Computed values

ZrTiCo4 [R-3m, No. 166] by DFT (r2SCAN) → net magnetization 0.7 Bohr magnetons per atom
CrRhTe [F-43m] by DFT-PBEsol → net magnetization 1.0 Bohr magnetons per atom
TcNiP [Pnma, No. 62] by DFT (r2SCAN) → net magnetization 0.0 Bohr magnetons per atom
SnTa2O6 [C2/c, No. 15] by DFT-PBE → net magnetization 0.0 Bohr magnetons per atom
Na2CoH5 [I4mm, No. 107] by DFT (r2SCAN) → net magnetization 0.0 Bohr magnetons per atom
Tl2Hg3Se4 [C2/c, No. 15] by HSE06+D3 → net magnetization 0.0 Bohr magnetons per atom
YMg2Cr3S8 [R-3m, No. 166] by DFT (r2SCAN) → net magnetization 0.0 Bohr magnetons per atom
CaV2Cl6 [P-31m, No. 162] by r²SCAN+U → net magnetization 0.0 Bohr magnetons per atom